HSE gives the (111) facet of cubic Ba2Sr6Au (No. 225) (d_slab = 21.1 Å) (remark: doubtful: it includes the strain energy of another functional's geometry) a surface energy of 0.31 J/m².